Calculated properties

A neutral S atom on P's site in unpassivated clean InP(110) surface (A = 1.47 nm² per surface cell) was studied in rev-vdW-DF2//r2SCAN+rVV10 (remark: r2SCAN+rVV10 missed its lab check; may include the trapping of the dopant's carrier), where its segregation energy from the sixth atomic layer to the top atomic layer, negative if favourable equals -0.74 eV, its segregation energy from the 6th to the 2nd atomic layer, negative if favorable equals -0.31 eV, its segregation energy from the sixth atomic layer to the third atomic layer, negative if favourable equals -0.11 eV and its segregation energy from layer 6 to layer 4, negative if favorable equals -0.08 eV.
Within HSE06-D3(BJ)//r2SCAN+rVV10, a neutral Sn atom on Ga's site in unpassivated clean GaAs(110) surface (A = 1.35 nm² per surface cell) (remark: r2SCAN+rVV10 missed its lab check; its electronic state is in doubt) is found to have a segregation energy from the sixth atomic layer to the top atomic layer, negative if favourable of -1.22 eV, a segregation energy from the 6th to the 2nd atomic layer, negative if favorable of -0.50 eV, a segregation energy from the sixth atomic layer to the third atomic layer, negative if favourable of -0.34 eV and a segregation energy from layer 6 to layer 4, negative if favorable of -0.23 eV.
A neutral Bi atom on Sb's site in unpassivated clean InSb(110) surface (A = 1.80 nm² per surface cell) was studied in HSE06-D3(BJ)//r2SCAN+rVV10 (remark: r2SCAN+rVV10 missed its lab check), where its segregation energy from the sixth atomic layer to the top atomic layer, negative if favourable equals -0.27 eV, its segregation energy from the 6th to the 2nd atomic layer, negative if favorable equals -0.01 eV, its segregation energy from the sixth atomic layer to the third atomic layer, negative if favourable equals -0.02 eV and its segregation energy from layer 6 to layer 4, negative if favorable equals 0.00 eV.
Within HSE06-D3(BJ)//r2SCAN+rVV10, a neutral Al atom on In's site in unpassivated clean InSb(110) surface (A = 1.80 nm² per surface cell) (remark: r2SCAN+rVV10 missed its lab check) is found to have a segregation energy from the sixth atomic layer to the top atomic layer, negative if favourable of 0.25 eV, a segregation energy from the 6th to the 2nd atomic layer, negative if favorable of -0.03 eV, a segregation energy from the sixth atomic layer to the third atomic layer, negative if favourable of -0.01 eV and a segregation energy from layer 6 to layer 4, negative if favorable of 0.00 eV.
Within rev-vdW-DF2//r2SCAN+rVV10, a neutral Ga atom on Al's site in unpassivated clean AlAs(110) surface (A = 1.36 nm² per surface cell) (remark: r2SCAN+rVV10 missed its lab check) is found to have a segregation energy from the sixth atomic layer to the top atomic layer, negative if favourable of -0.23 eV, a segregation energy from the 6th to the 2nd atomic layer, negative if favorable of 0.01 eV, a segregation energy from the sixth atomic layer to the third atomic layer, negative if favourable of -0.01 eV and a segregation energy from layer 6 to layer 4, negative if favorable of 0.00 eV.
Within rev-vdW-DF2//r2SCAN+rVV10, a neutral N atom on Si's site in chlorine-passivated silicon (110) surface (A = 1.25 nm² per surface cell) (remark: r2SCAN+rVV10 missed its lab check; includes a rearrangement of the surface; includes the strain of a crowded layer; other bonds change too; the dopant has lost some of that site's bonds) is found to have a segregation energy from the sixth atomic layer to the top atomic layer, negative if favourable of -0.84 eV.
Within rev-vdW-DF2//r2SCAN+rVV10, a neutral P atom on Sb's site in unpassivated clean InSb(110) surface (A = 1.80 nm² per surface cell) (remark: r2SCAN+rVV10 missed its lab check) is found to have a segregation energy from the sixth atomic layer to the top atomic layer, negative if favourable of 0.25 eV, a segregation energy from the 6th to the 2nd atomic layer, negative if favorable of -0.02 eV, a segregation energy from the sixth atomic layer to the third atomic layer, negative if favourable of 0.07 eV and a segregation energy from layer 6 to layer 4, negative if favorable of -0.01 eV.
Within r2SCAN+rVV10, a neutral Se atom on As's site in unpassivated clean InAs(110) surface (A = 1.57 nm² per surface cell) (remark: this method missed its lab check; may include the trapping of the dopant's carrier) is found to have a segregation energy from the sixth atomic layer to the top atomic layer, negative if favourable of -0.66 eV, a segregation energy from the 6th to the 2nd atomic layer, negative if favorable of -0.22 eV, a segregation energy from the sixth atomic layer to the third atomic layer, negative if favourable of -0.06 eV and a segregation energy from layer 6 to layer 4, negative if favorable of -0.02 eV.
Within RPBE//r2SCAN+rVV10, a neutral Sb atom on Ge's site in Cl-covered Ge(110) (1.36 nm² cell) (remark: r2SCAN+rVV10 missed its lab check; includes the strain of a crowded layer) is found to have a segregation energy from the sixth atomic layer to the top atomic layer, negative if favourable of -0.44 eV, a segregation energy from the 6th to the 2nd atomic layer, negative if favorable of -0.39 eV, a segregation energy from the sixth atomic layer to the third atomic layer, negative if favourable of -0.10 eV, a segregation energy from layer 6 to layer 4, negative if favorable of -0.07 eV and a ΔE<sub>seg</sub> (6th layer → top layer, Cl from the top-layer site lost as ½ Cl<sub>2</sub>(g)), negative when favorable of -0.47 eV.
Within HSE06-D3(BJ)//r2SCAN+rVV10, a neutral Te atom on Sb's site in unpassivated clean InSb(110) surface (A = 1.80 nm² per surface cell) (remark: r2SCAN+rVV10 missed its lab check; its electronic state is in doubt; may include the trapping of the dopant's carrier) is found to have a segregation energy from the sixth atomic layer to the top atomic layer, negative if favourable of -0.85 eV, a segregation energy from the 6th to the 2nd atomic layer, negative if favorable of -0.39 eV, a segregation energy from the sixth atomic layer to the third atomic layer, negative if favourable of -0.18 eV and a segregation energy from layer 6 to layer 4, negative if favorable of -0.12 eV.
Within rev-vdW-DF2//r2SCAN+rVV10, a neutral S atom on As's site in unpassivated clean GaAs(110) surface (A = 1.35 nm² per surface cell) (remark: r2SCAN+rVV10 missed its lab check; may include the trapping of the dopant's carrier) is found to have a segregation energy from the sixth atomic layer to the top atomic layer, negative if favourable of -0.75 eV, a segregation energy from the 6th to the 2nd atomic layer, negative if favorable of -0.39 eV, a segregation energy from the sixth atomic layer to the third atomic layer, negative if favourable of -0.19 eV and a segregation energy from layer 6 to layer 4, negative if favorable of -0.20 eV.